Calculated properties

[r2SCAN+SOC] orthorhombic InS3Sc (No. 36): intrinsic carrier density at 900 K = 8.5e+14 cm^-3